DFT results

Crystal  Symmetry  System  Theory  Remark  Isotropic ⁴⁷Ti hyperfine coupling a [MHz]
rutile TiO2  P42/mnm, no. 136  O vacancy, charge +1, spin 1/2, about Cs symmetry, nucleus: Ti with 6 O at 1.99 to 2.05 Å, with the most spin  PBEsol on HSE06 geometries  hardly checked against measurements for such a metal; the defect's images may have set the spin's place; much of the isotropic part may be the PAW potential's error; its structure isn't quite that of the measured centre; the orbital term is left out, and may be large  13.4